First-principles data

## C2H8MgN2O4S2 (P2_1/c), pressurized to 2 GPa
HSE06+D3 results
theoretical band gap: 5.44 eV